Simulation summary

ωB97M-V/SMD//B3LYP-D4 with no outer waters gives the aqueous conversion of [Co(C6H5O7)(OH)(H2O)2]²⁻ (distorted octahedral, quartet, ligand bound by 1 alcohol OH and 2 carboxyl O, protonated at coordinated alcohol O) to [Co(C6H5O7)(OH)(H2O)]²⁻ (trigonal bipyramidal, quartet, ligand bound by 1 alcohol OH and 2 carboxyl O, protonated at coordinated alcohol O) (balanced by liquid water; ligand, in any protonation state: citrate) (remark: not checked against measurements) a standard Gibbs energy change at 25 °C of -7.5 kJ mol⁻¹. ωB97M-V/SMD//B3LYP-D4 with no outer waters predicts that the conversion of singlet octahedral [GeF₂(OH)₂(H₂O)₂] to singlet trigonal bipyramidal [GeF₂(OH)₂(H₂O)] in aqueous solution (H₂O(l) used to balance the equation) (remark: not checked against measurements) has a standard Gibbs energy change at 25 °C of -16.9 kJ mol⁻¹.